a (11-20)-oriented rhombohedral Ti-Ru-Zn compound Ti<sub>3</sub>Ru<sub>4</sub>Zn surface (space group #166) (slab thickness = 10.7 Å) was studied in HSE, where its work function equals 4.43 eV.

Within MGGAC, a (100)-oriented tetragonal strontium rhodium germanide SrRhGe<sub>3</sub> surface (space group #107) (slab thickness = 4.4 Å) is found to have a work function of 3.98 eV.

a (001)-oriented tetragonal La-Pd-Sn compound LaPd<sub>4</sub>Sn<sub>2</sub> surface (space group #136) (slab thickness = 8.5 Å) was studied in HSE, where its work function equals 4.28 eV.

a (110)-oriented cubic yttrium rhodium antimonide YRhSb surface (space group #216) (slab thickness = 4.6 Å) was studied in r²SCAN, where its work function equals 3.36 eV.

Within mBEEF, a (001)-oriented monoclinic Ru-Rh-Pt compound Ru<sub>2</sub>Rh<sub>3</sub>Pt<sub>4</sub> surface (space group #12) (slab thickness = 11.6 Å) is found to have a work function of 5.48 eV.

a (101)-oriented tetragonal Nb-Rh compound Nb<sub>2</sub>Rh surface (space group #140) (slab thickness = 8.0 Å) was studied in vdW-DF-C09, where its work function equals 4.06 eV.

Within HSE, a 2D sheet of trigonal SiTe (space group #164) (number of layers: 4) is found to have a work function of 3.76 eV.

Within MS0, a (110)-oriented slab of Y-In-Bi compound YInBi<sub>2</sub> (t ≈ 9 Å, outermost Y atoms replaced with Sc) is found to have a work function of 3.94 eV.